a single Cu adatom at an A step (with a square microfacet), with Si in every second site of its edge, of Cu(111) by RPBE (remark: the same calculation in r2SCAN+rVV10 missed its lab check on metal adatoms; the added element's arrangement is assumed) → adsorption energy at the step's foot, from the free atom (negative if bound) -2.867 eV
Re/Re(0001), single adatom at an A-type step by GGA-PBEsol (remark: the same calculation in r2SCAN+rVV10 missed its lab check on metal adatoms) → adsorption energy at the step's foot, from the free atom (negative if bound) -8.455 eV
isolated Rh adatom at an Zn-alloyed A-type step edge on Rh(111) (Zn in alternate edge sites) by GGA-PBEsol (remark: the same calculation in r2SCAN+rVV10 missed its lab check on metal adatoms; the added element's arrangement is assumed) → adsorption energy at the step's foot, from the free atom (negative if bound) -6.188 eV
single Cu adatom at an A step (with a square microfacet) of Ru(0001) by GGA-PBEsol (remark: the same calculation in r2SCAN+rVV10 missed its lab check on metal adatoms) → adsorption energy at the step's foot, from the free atom (negative if bound) -4.394 eV
single Ru adatom at an A step (with a square microfacet) of Pt(111) by GGA-PBEsol (remark: the same calculation in r2SCAN+rVV10 missed its lab check on metal adatoms; the adatom is metastable, as it's lower once it enters or rearranges the surface) → adsorption energy at the step's foot, from the free atom (negative if bound) -6.451 eV
a single Rh adatom at a close-packed step of Ta(110) by r2SCAN+rVV10 (remark: this method missed its lab check on metal adatoms; the program warned about an electronic state; the slab's magnetism may be an artefact) → adsorption energy at the step's foot, from the free atom (negative if bound) -7.239 eV
Ir/Ir(100), single adatom at a close-packed step by RPBE (remark: the same calculation in r2SCAN+rVV10 missed its lab check on metal adatoms) → adsorption energy at the step's foot, from the free atom (negative if bound) -6.190 eV
a single W adatom at a close-packed step of W(110) by GGA-PBEsol (remark: the same calculation in r2SCAN+rVV10 missed its lab check on metal adatoms) → adsorption energy at the step's foot, from the free atom (negative if bound) -8.361 eV
single W adatom at a close-packed step on the Mo(110) surface by RPBE (remark: the same calculation in r2SCAN+rVV10 missed its lab check on metal adatoms) → adsorption energy at the step's foot, from the free atom (negative if bound) -6.599 eV
isolated Ag adatom at the B-type step (triangular microfacet) on Co(0001) by RPBE (remark: the same calculation in r2SCAN+rVV10 missed its lab check on metal adatoms) → adsorption energy at the step's foot, from the free atom (negative if bound) -2.217 eV